Calculated properties

Compound, Space group, System, Functional, Remark, Result
diamond cubic Si, -, "complex of a substitutional Ge dopant and F at an interstitial site (Ge(Si)–F(i)), net spin 1 μB at charge 0 and 0 μB at charge -1, in a metastable form at charge 0", HISS, "one charge is never the lowest (negative U); the pair isn't bound at some charges; from an extrapolated curve; such barriers missed their lab check, and real ones can be far lower", "E_b (Marcus), electron capture, q = 0 0.67 eV; height of the crossing point above the initial-state minimum in the configuration coordinate diagram, hole capture at q = -1 0.01 eV; non-radiative hole-capture barrier by Marcus theory, starting from charge state -1 0.01 eV"
one K adatom on defective free-standing monolayer 1T-PtSe2 (one Pt vacancy), -, -, rev-vdW-DF2 on r²SCAN+rVV10 geometries, the same calculation in r2SCAN+rVV10 missed its lab check, energy of the penetration transition state referenced to the adatom on the pristine sheet 0.57 eV
substitutional zirconium on an molybdenum site in a-Mo2C, -, mean over sites, PBEsol on r²SCAN geometries, not checked against measurements; a learned potential made the glass, substitution energy relative to bulk Zr and bulk Mo -0.40 eV
"hydroxylated monoclinic HfO2(-111), with 2.3 terminal OH, 2.3 bridging OH and 2.3 H2O per nm²", -, "N atom (in C12H33HfN4; bonded to H, 2 C and Hf) of reacted Hf(NEtMe)4 (turned into C12H33HfN4 (with H from the slab, on Hf and O)), coverage 0.76 per nm²", PBEsol ΔSCF on r²SCAN+rVV10 geometries, not checked against measurements; other products may be lower, binding-energy offset of the N 1s photoemission line from that of N bonded to one Hf and 2 C in Hf(NMeEt)4 gas 1.69 eV
C_i near the SiO2/4H-SiC(0001) and (000-1) interfaces (structure model 3), -, "1.3 Å into the amorphous SiO2 from interface 1, the Si face, (0001), of 4H-SiC against SiO2, bonded to 1 O + 1 Si at charge +2, bonded to 1 O + 2 Si at charge -2", HSE06 hybrid DFT, one site in one model, "net spin magnetic moment in charge state -2 0.00 μB; nearest-neighbour distance of the C atom (C–O), q = -2 1.413 Å; atomic charge of C in the intrinsic atomic orbital basis, charge state -2 -0.68 e"
bilayer of α-In2Se3-type Al2Se3 (fourfold side down) on α-In2Se3-type Al2Se3 (fourfold side up) midway between AcBbA BcCaB and AcBbA CaAbC stacking, -, "sites lettered from the bottom, anions in capitals", DFT-LDA, not checked against measurements, E − E(AcBbA BcCaB) 12.98 meV per unit cell; perpendicular distance between facing atomic planes of neighbouring layers 3.325 Å
amorphous oxide with a metal composition of In:Ga:Zn = 1:3:2, -, "O atom (bonded to 1 Ga and 2 Zn; 3.39 Å from the defect) at an O vacancy (charge 0; the missing O was bonded to 3 Ga; nearest metals Ga at 1.6 Å, Ga at 2.5 Å, Zn at 2.6 Å, Ga at 2.6 Å and Ga at 3.3 Å)", r2SCAN meta-GGA, such values missed their lab check; a learned potential made the glass, oxygen-17 quadrupolar coupling C_Q 5.50 MHz; quadrupolar asymmetry 0.44
scandium-doped R3m InGaZnO4 with a dopant concentration of 1.4×10²¹ cm⁻³ (11.1% of the indium sites), -, "crystal with Ga and Zn in separate layers, periodic array of neutral dopants, at the undoped r2SCAN lattice, no spin-orbit coupling", TASK on r²SCAN geometries, not checked against measurements, calculated E_C − E_V of the undoped host 2.672 eV; calculated E_LUMO − E_HOMO of the doped cell over the sampled k-points 2.799 eV
TiSi2, Fddd, "C54 structure, axes b < a < c, in hydrostatic tension", r2SCAN meta-GGA, past the first instability in r2SCAN, E_strain at 9% mean linear strain 342.2 meV atom⁻¹
loss of one Cl from adsorbed SiCl2N(C(CH3)(NCH(CH3)2))(CH(CH3)2) to adsorbed SiClN(C(CH3)(NCH(CH3)2))(CH(CH3)2) plus adsorbed Cl on Ni/Si-terminated NiSi(010) in the b < a < c setting, -, -, RPBE//rev-vdW-DF2, "may include a sideways shift of the top layer, which this method favours", energy barrier for the surface reaction from the adsorbed initial state 0.21 eV
4H-SiC, P63mc, "Mg on Si's site next to interstitial F, on the quasi-cubic site of Si, net spin 2 μB at charge +1 and 1 μB at charge 0", HISS, the spin is unsure; this method missed its lab check, charge-state transition level (+1/0) referenced to the VBM 0.73 eV; charge-state transition level (+1/0) under the CBM 2.95 eV
gaseous AlClBr, -, name: bromochloroaluminium, G0W0@ωB97X-D3(BJ)//ωB97X-D3(BJ), not checked against measurements, "negative of the energy of occupied level 1 relative to vacuum, counted from the highest, degenerate levels grouped 8.9 eV; negative of the energy of occupied level 2 relative to vacuum, counted from the highest, degenerate levels grouped 11.3 eV; negative of the energy of occupied level 3 relative to vacuum, counted from the highest, degenerate levels grouped 12.4 eV; negative of the energy of occupied level 4 relative to vacuum, counted from the highest, degenerate levels grouped 12.8 eV; negative of the energy of occupied level 5 relative to vacuum, counted from the highest, degenerate levels grouped 13.2 eV; negative of the energy of occupied level 6 relative to vacuum, counted from the highest, degenerate levels grouped 14.6 eV"
wurtzite AlN, -, "complex of a Ge-on-Al substitution and a Mg-on-Al substitution (Ge(Al)–Mg(Al)), in its lowest form at each charge", DD-r²SCAN, the pair may not be bound; not checked against measurements, "Ω_rel for q = -2 with E_F at the valence-band maximum 14.3 Å^3; Ω_rel for q = -2 with E_F at the conduction-band minimum 0.3 Å^3; dΔE_f/dε for (001) in-plane biaxial strain (positive in tension), q = -2, ε_F = 0 at the VBM -381 meV/%; strain derivative of the defect formation energy for uniaxial stress along [100] (tensile strain positive), charge state -2, E_F at the VBM, minimum over defect orientations -141 meV/%; max ∂E_form/∂ε for [100] uniaxial stress, tension positive, maximum taken over orientations, charge state q = -2, ε_F = VBM -131 meV/%"
α-cristobalite SiO2(101) with 4.9 single silanols per nm², -, "etch step (*O)2(*S)SiF + HF(g) + NH3(g) → (*O)2SiF2 + *SH + NH3(g) (HF breaking the Si-S back bond, with NH3 as the proton's relay; S in place of one of the site's O neighbours), 1.63 nm² cell", r²SCAN+rVV10, a proton is already shared or passed in the adsorbed state, ZPE correction to E_a (adsorbed state → TS) -0.13 eV; zero-point energy correction to the co-adsorption energy of the two reactant molecules 0.24 eV
the second transition state in the aqueous oxidation of the Si-Si bond of Si(OH)3-SiH2OH (a cluster model of silicon) by peracetic acid, -, "3 further explicit waters, etchant at 1 mol/L, multistep oxidation; at this point: Si-O forms, Si-Si breaks and O-O breaks", B3LYP-D4/C-PCM, -, "Si–Si distance to the leaving group 2.409 Å; imag. freq. (abs. value) 412 cm-1; interatomic distance r(Si-O) for the developing bond 2.274 Å; ∠(forming bond, bond to LG) 46 °"
gas-phase reaction of RhCl3 with (CH3)2NNH2 to form Rh(CH3N(CH3)NH)Cl2 by proton transfer and HCl elimination, -, -, ωB97M-V//ωB97X-D3(BJ), this method missed its lab check on activation energies; the saddle lies below the separated products; a ground state's spin is unsure, "enthalpy of activation at 298 K (singlet pathway, from separated reactants) -140.8 kJ mol⁻¹"